Calculated properties

- the gas-phase dissociation SiH(NHtBu)2⁺ → SiH(NHtBu) + NHtBu⁺ (rearranged): ωB97M-V//ωB97X-D3(BJ) (remark: not checked against measurements) ΔE of dissociation at 0 K 2.17 eV
- dissociation of Si(O)HBr⁻ into Si(O)H⁻ and Br in the gas phase: ωB97M-V//ωB97X-D3(BJ) (remark: not checked against measurements) ΔE of dissociation at 0 K 3.00 eV
- the gas-phase dissociation Ru(allyl)2(CO)⁻ → Ru(allyl)(CO) + allyl⁻: ωB97M-V//ωB97X-D3(BJ) (remark: not checked against measurements) ΔE of dissociation at 0 K 3.09 eV
- gas-phase dissociation TeMe2⁺ → TeMe⁺ + CH3: ωB97M-V//ωB97X-D3(BJ) (remark: not checked against measurements) ΔE of dissociation at 0 K 2.78 eV
- gas-phase dissociation ZrCl3(NEtMe)⁻ → ZrCl3 + NEtMe⁻: ωB97M-V//ωB97X-D3(BJ) (remark: not checked against measurements) ΔE of dissociation at 0 K 4.36 eV
- gas-phase dissociation TiCl2(NEt2)⁺ (rearranged) → TiCl(NEt2) + Cl⁺: ωB97M-V//ωB97X-D3(BJ) (remark: not checked against measurements) ΔE of dissociation at 0 K 10.30 eV
- dissociation of GaBr3⁻ into GaBr2⁻ and Br in the gas phase: ωB97M-V//ωB97X-D3(BJ) (remark: not checked against measurements) ΔE of dissociation at 0 K 2.27 eV
- gas-phase dissociation TiF4(OMe2)⁺ (in loosely held pieces) → TiF4 + Me2O⁺: ωB97M-V//ωB97X-D3(BJ) (remark: not checked against measurements) ΔE of dissociation at 0 K 0.21 eV
- dissociation of NbFCl4⁻ into NbCl4⁻ and F in the gas phase: ωB97M-V//ωB97X-D3(BJ) (remark: not checked against measurements) ΔE of dissociation at 0 K 5.11 eV
- the gas-phase dissociation Nb(NtBu)Br⁺ → Nb(NtBu) + Br⁺: ωB97M-V//ωB97X-D3(BJ) (remark: not checked against measurements) ΔE of dissociation at 0 K 9.02 eV
- breakup of the free negative ion SnCl3(NSi2H6)⁻ into SnCl2(NSi2H6) and Cl⁻ fragments: ωB97M-V//ωB97X-D3(BJ) (remark: not checked against measurements) ΔE of dissociation at 0 K 2.35 eV
- gas-phase dissociation Si(OMe)3(O2CH)⁻ → Si(OMe)3⁻ + O2CH: ωB97M-V//ωB97X-D3(BJ) (remark: not checked against measurements; the ion is at best metastable) ΔE of dissociation at 0 K 3.71 eV